Simulation summary

r²SCAN gives the Be_B–V_B pair in BN in #216 (global-minimum configuration found for each charge state) (remark: the pair may not be bound; not checked against measurements) a P_min (q = -1, E_F at VBM), lowest principal value of the elastic dipole tensor P_ij (P > 0 for expansion) of 7.5 eV, an intermediate principal double-force moment of the defect (elastic dipole, positive = expansive), charge -1, Fermi level at the top of the valence band of 10.9 eV and a largest elastic dipole eigenvalue at charge -1, Fermi energy at the valence-band maximum (positive if the lattice expands) of 11.7 eV.
r²SCAN predicts that the C_O–Liᵢ pair in low quartz (SiO₂) (global-minimum configuration found for each charge state) (remark: the supercell may bias an open shell's anisotropy; not checked against measurements) has a P_min (q = 0), lowest principal value of the elastic dipole tensor P_ij (P > 0 for expansion) of -1.2 eV, an intermediate eigenvalue of the elastic dipole tensor in charge state 0 (positive for lattice expansion) of 4.5 eV and a largest principal value of the elastic dipole tensor in charge state 0 (positive for lattice expansion) of 5.6 eV.
r²SCAN gives the La_Al–Mg_Al pair in corundum (Al₂O₃) (global-minimum configuration found for each charge state) (remark: not checked against measurements) a P_min (q = -1, E_F at VBM), lowest principal value of the elastic dipole tensor P_ij (P > 0 for expansion) of 17.6 eV, an intermediate principal double-force moment of the defect (elastic dipole, positive = expansive), charge -1, Fermi level at the top of the valence band of 43.9 eV and a largest elastic dipole eigenvalue at charge -1, Fermi energy at the valence-band maximum (positive if the lattice expands) of 46.1 eV.
r²SCAN predicts that the N_O–Sr_Hf pair in ordered Hf₀.₅Zr₀.₅O₂ in #7 (ordered alloy, ground-state structure in each charge state) (remark: the supercell may bias an open shell's anisotropy; not checked against measurements) has a P_min (q = 0), lowest principal value of the elastic dipole tensor P_ij (P > 0 for expansion) of 17.6 eV, an intermediate eigenvalue of the elastic dipole tensor in charge state 0 (positive for lattice expansion) of 21.5 eV and a largest principal value of the elastic dipole tensor in charge state 0 (positive for lattice expansion) of 27.5 eV.